DFT results

[r2SCAN] Cu at the Σ3 symmetric tilt boundary with (112) boundary plane and [11̄0] tilt axis in fcc Ir, replacing Ir at the most open boundary site, coverage of one solute atom per 0.72 nm² (remark: this method missed its lab check): energy change on moving the solute from a substitutional site in bulk Ir to the segregation site = -0.09 eV
[r²SCAN with HSE06 band edges] cubic perovskite SrTiO₃, Niᵢ (remark: a lower state may be missing; a further charge may be stable): upper limit of the stable charge-state range = 4 e, lowest stable charge state = 0.00 e
[r²SCAN-D4//ωB97X-D3(BJ)] gas-phase dissociative ionization e⁻ + WCl5(NHMe2) → WCl5⁺ + HNMe2 + 2 e⁻ (remark: not checked against measurements): thermochemical reaction threshold ΔE(0 K) = 9.62 eV
[RPBE//r²SCAN+rVV10] rearranged form of fluorinated wurtzite ZnO(10-10), with F, after replacing 0.7 O per nm² by 2 F each, reaction O(surface) + F2(g) → 2 F(surface) + 1/2 O2(g), 1.34 nm² cell (remark: not checked against measurements; a rebuilt layer, which a real surface needn't reach): mean reaction energy between zero coverage and this coverage = -3.67 eV
[rev-vdW-DF2] surface step CH₃C(O)₂CHC(CH₃)O* + O* → CH₃C(O)₂CHC(CH₂)O* + OH* on the (111) face of molybdenum (remark: not checked against measurements): surface reaction energy ΔE, each adsorbate in its own cell = 0.27 eV
[transition-state theory on r²SCAN+rVV10] bare Ru(0001), bis(ethylcyclopentadienyl)ruthenium adsorbed on a full inhibitor layer of benzotriazole (bound by benzotriazole → C6H5N3*; 1.9 per nm²), 1.57 nm² cell (remark: not checked against measurements; with estimated vibrations): Arrhenius E_des for intact molecular desorption at 250 °C = 1.04 eV, lg(A/s⁻¹) for desorption of the undissociated molecule, T = 250 °C = 18.2, log10 of the molecular desorption rate constant in s⁻¹ at 150 °C = 5.9, log10 of the molecular desorption rate constant in s⁻¹ at 250 °C = 8.3, log10 of the molecular desorption rate constant in s⁻¹ at 350 °C = 9.8
[BEEF-vdW on rescaled rev-vdW-DF2 geometries] Ni-substituted Al₃Ti(110) (Al-terminated, one Al → Ni, site depth 4.0 Å), relaxed Ni position: off-site (remark: the same calculation in rev-vdW-DF2 missed its lab check on pure metals): substitution energy relative to bulk Al and ferromagnetic bulk Ni = 0.95 eV
[r2SCAN] amorphous InGaZnO₄ (a-InGaZnO₄), Ga atom (bonded to 4 O; 3.71 Å from the defect) at interstitial H (charge +1; as a hydroxyl; nearest metals Zn at 2.2 Å, Ga at 2.3 Å, In at 2.4 Å, In at 2.6 Å and Zn at 2.7 Å) (remark: such values missed their lab check; a learned potential made the glass): C_Q(⁷¹Ga) = 18.9 MHz, electric field gradient asymmetry parameter = 0.46
[r2SCAN] Li and Zr co-doped wurtzite GaN (2.08% and 4.17% of cation sites, respectively), unstressed, one Ga₄₅Zr₂LiN₄₈ SQS, uniform polarity inversion across the flat-layer hexagonal state (remark: the same calculation in r2SCAN+rVV10 missed its lab check; real films switch at far lower fields): ideal coercive field from the steepest point of the switching energy profile, forward = 33.9 MV/cm, theoretical intrinsic coercivity from the steepest slope of the polarization-reversal path, backward = 33.7 MV/cm
[r2SCAN] interstitial H in amorphous Ga-Zn oxide (Ga:Zn = 5:1), charge +1, as a hydroxyl whose O is bonded to Ga at 1.84 Å, Zn at 2.08 Å, with the next O 2.06 Å from H (remark: a learned potential made the glass; this method's wavenumbers just missed their lab check): ν_O-H (harmonic) = 3461 cm⁻¹, O-H bond length = 0.981 Å, Bader charge on H = 0.62 e
[harmonic transition-state theory on rev-vdW-DF2] decomposition of surface-bound CH₃NH to surface-bound CH₃N and hydrogen adatom on Rh(111) (remark: this method missed its lab check on barriers): log10 of the rate constant of the forward reaction in s⁻¹ at 200 °C = 6.1, log10 of the rate constant of the forward reaction in s⁻¹ at 300 °C = 7.4, log10 of the rate constant of the forward reaction in s⁻¹ at 400 °C = 8.3, common logarithm of the rate constant of the back reaction in s⁻¹ per site, at 300 °C and unit coverages = 1.7
[r²SCAN+rVV10] polar orthorhombic (Pca21) ZrO2 with La on 12.5% of the cation sites and compensating vacancies on 3.12% of the O sites, (111) film at 0% biaxial strain, one quasi-random Zr28La4O62 cell (remark: not checked against measurements; the polar phase is strongly distorted): lattice parameter a = 5.271 Å, unit-cell parameter b = 5.144 Å, c-axis lattice constant = 5.201 Å
[r²SCAN+rVV10] β-Si₃N₄(0001) termination carrying 6.0 NH₂ + 6.0 NH per nm², Mo atom (in Cl3H3MoN2; bonded to N and 3 Cl, and to N of the surface) of the adsorbed product of the step N-MoCl4* + N2H4 → N-MoCl3(NHNH2)* + HCl (earlier: MoCl5 binds at N-H and loses Cl as HCl), θ = 0.67 nm⁻² (remark: the product may have lower forms): Mo-N bond distance = 1.95 Å, d_min(Mo–Cl) = 2.37 Å, d_max(Mo–Cl) = 2.39 Å, d(Mo–N_surf) = 1.76 Å, vertical offset Δz from the highest non-H atom of the pre-adsorption surface = 1.7 Å
[LAK] interstitial H in a stack of monoclinic HfO2(010) between Mo(110) electrodes with 5.6 more O per nm², in monoclinic HfO₂, 7.8 Å from the outermost electrode plane at interface 1, 9.4×10¹³ cm⁻² (remark: one site in one model; another charge is nearly as low): defect charge state q at the Fermi level of the electrode = -1 e, electron transfer to the electrode from the defect (QTAIM/Bader), number of electrons = -0.38, Bader effective charge of the H atom (negative = electrons gained) = -0.56 e
[HSE06 (relaxed in HSE06)] incorporated water (one molecule, as H2O or two hydroxyls) in amorphous In-Ga-Zn-O with [In]:[Ga]:[Zn] = 4:2:3, at a site beside a void where it rests at charge 0 as two hydroxyls, with O bonded to Zn at 2.00 Å, In at 2.28 Å, In at 2.30 Å, and O bonded to Ga at 1.92 Å, In at 2.25 Å (remark: a learned potential made the glass; not checked against measurements, and a related check on crystals missed; one site in one model): energy of the hydroxyl pair with respect to the undissociated molecule = -0.89 eV
[PBEsol] Sc_ad on Sc-terminated ScAl(111) (CsCl type), most stable termination, unreconstructed (remark: the same calculation in r2SCAN missed its lab check on pure metals' adatoms; this ideal face wouldn't be stable in equilibrium): barrier height for migration = 0.94 eV, effective diffusion barrier, formation energy plus migration barrier, stoichiometric crystal at 300 °C = 1.81 eV
[r²SCAN+rVV10 with PBEsol's Born charges and ε∞] (Ga + Ta)-doped rutile TiO₂ (8-f.u. cell, Ti sites substituted with 2 Ga and 2 Ta), lowest-energy ordering found, stress-free Cm structure, ideal rutile setting with a ≤ b, clamped single-domain response at 0 K (remark: this method missed its lab check; a very soft mode makes the permittivity uncertain along one axis; functionals disagree on whether it's polar; the cell is polar, so this may be a frozen ferroelectric's response; undoped rutile TiO2 comes out much too soft): Tr(ε_static)/3 = 133, a-axis static dielectric constant = 168, εb(0) = 168, static k value in the c direction = 63.8
[harmonic transition-state theory on optB88-vdW//rev-vdW-DF2] reaction Ti(N(CH3)2)2Cl2* + SiI3* → Ti(N(CH3)2)2Cl* + SiClI3* on Si-terminated C54-TiSi2(111) (remark: the same calculation in rev-vdW-DF2 missed its lab check on barriers; a lower path, on which other bonds change too, may exist; further bonds break past the saddle): log10 of the forward rate constant in s⁻¹ at 200 °C, per site at unit coverages = -4.9, log10 of the forward rate constant in s⁻¹ at 300 °C, per site at unit coverages = -1.7, log10 of the forward rate constant in s⁻¹ at 400 °C, per site at unit coverages = 0.5, common logarithm of the rate constant of the back reaction in s⁻¹ per site, at 300 °C and unit coverages = 10.2
[ωB97M-V//ωB97X-D3(BJ)] gaseous GeHMe2Cl, name: chlorodimethylgermane (remark: not checked against measurements): vertical IE = 10.52 eV, adiabatic ionization energy (AIE) = 9.83 eV
[r²SCAN + a Boltzmann size-effect model] B2 AuZn [Pm-3m], (001) top surface, current along [100], single crystal with fully diffuse surfaces (remark: not checked against measurements; its bulk resistivity comes from a calculation that missed its lab check; the phonons aren't converged; the lattice has imaginary phonons at 295 K in one or more functionals): square-wire resistivity at 295 K and 5 nm linewidth = 28.5 μΩ cm, square-wire resistivity at 295 K and 10 nm linewidth = 19.9 μΩ cm, square-wire resistivity at 295 K and 20 nm linewidth = 15.2 μΩ cm
[r2SCAN] W [No. 229], unsupported nanowire of diameter 0.86 nm with its axis along [111], made, 10 atoms per unit cell (remark: this method missed its lab check on elements' work functions): work function Φ = 4.24 eV
[LAK on r²SCAN geometries] amorphous 1:3:6 indium-gallium-zinc oxide, Zn atom (bonded to 4 O; 3.08 Å from the defect) at an O vacancy (charge 0; the missing O was bonded to 1 Ga and 3 Zn; nearest metals Zn at 2.1 Å, Zn at 2.1 Å, Zn at 2.5 Å, Ga at 2.6 Å and Ga at 3.1 Å) (remark: such values missed their lab check; a learned potential made the glass): ⁶⁷Zn NMR quadrupolar coupling parameter C_Q = 24.2 MHz
[HSE06] Σ5 (210)[001] symmetric tilt grain boundary in rutile SnO2 (remark: not checked against measurements; may depend on the cell's size): σGB (grain boundary energy) = 1.447 J/m^2
[r²SCAN+rVV10] single Sn atom on a freestanding h-BN monolayer with a tetravacancy made by removing one nitrogen atom and its three nearest neighbours, adsorption geometry, 68-atom sheet under periodic boundary conditions: E_HOMO vs. vacuum level on the side with the atom = -5.98 eV, lowest unoccupied molecular orbital (LUMO) energy with respect to the vacuum on the atom's side of the sheet = -5.12 eV
[ωB97M-V//ωB97X-D3(BJ)] gas-phase dissociation MoCp2(OH)⁺ → MoCp2 + OH⁺ (remark: not checked against measurements): dissociation energy at 0 K = 10.48 eV
[harmonic transition-state theory on rev-vdW-DF2] elementary step CH₃C(CH₂)(CH₃)N* + * → CH₃C(CH₂)CH₃* + N* on Mo₃Si(110) with Si termination (remark: this method missed its lab check on barriers): log10 of the rate constant of the forward reaction in s⁻¹ at 200 °C = 2.9, log10 of the rate constant of the forward reaction in s⁻¹ at 300 °C = 4.9, log10 of the rate constant of the forward reaction in s⁻¹ at 400 °C = 6.3, common logarithm of the rate constant of the back reaction in s⁻¹ per site, at 300 °C and unit coverages = 11.2
[PBEsol] polar Pca2₁ phase of HfO₂ with 6.25 cat.% Al and 6.25 cat.% Ta, (001) layer strained biaxially by 0%, random alloy modelled by a single Hf₂₈Al₂Ta₂O₆₄ SQS, no domain walls, long axis as 1 and polarization direction as 3, fluorite taken as the nonpolar reference (remark: not checked against measurements): stiffness tensor element c11 = 342 GPa, stiffness tensor element c22 = 387 GPa, stiffness tensor element c33 = 389 GPa, stiffness tensor element c23 = 130 GPa, stiffness tensor element c13 = 102 GPa, stiffness tensor element c12 = 130 GPa
[PBEsol + non-self-consistent spin-orbit coupling on rescaled r²SCAN geometries] intermetallic PtAl [No. 198], unsupported nanowire of diameter 0.95 nm with its axis along [100], made, Al₁₂Pt₁₂ per period, 24 atoms in total: Fermi-level DOS per atom = 0.420 states/(eV atom)
[transition-state theory on rev-vdW-DF2//r²SCAN+rVV10] H-passivated Si(001)-(2×1) with one P atom immediately below the reaction site, reaction H* + H* → H2(g) (recombinative desorption) at the two atoms of one dimer (Si-H and Si-H), periodic surface cell, 2.36 nm² (remark: r2SCAN+rVV10 missed its lab check on barriers): log10(k/s⁻¹) at 400 °C = -0.9, log10(k/s⁻¹) at 600 °C = 2.5, log10(k/s⁻¹) at 800 °C = 4.7, log10(k/s⁻¹) at 1000 °C = 6.2
[r²SCAN + dilute-defect thermodynamics with r²SCAN vibrations] Ti5Si3 [P63/mcm], Si on Ti's site, site of multiplicity 6 and symmetry m2m (remark: not checked against measurements; uses lower magnetic states in which it wasn't relaxed): log10 of the equilibrium defect site fraction (per lattice site) at 400 °C, on-stoichiometry = -30.6, log10 ceq (per lattice site) at 400 °C, Si-rich by 0.2 at.% = -15.9, log10 ceq (per lattice site) at 400 °C, Ti-rich by 0.2 at.% = -39.8
[optB88-vdW on rev-vdW-DF2 geometries] bare (0001) surface of α-Al₂O₃, ordered monolayer of the amine C4H11N (R-NH2 → RNH2*, R = butyl), Γ = 5.11 molecules nm⁻², 1/cell (remark: not checked against measurements): SAM formation energy per molecule vs the unfunctionalized surface and gas-phase precursor (negative if exothermic) = -1.94 eV
[r2SCAN] Al [No. 225], constant hydrostatic P = 4 GPa, tension ∥ [100], other σij relaxed, σ and ε referenced to the state under P alone: lateral strain normal to both the tensile axis and [010] at 15% elongation = -3.1 %, lateral strain normal to both the tensile axis and [010] at 17.5% elongation = -3.5 %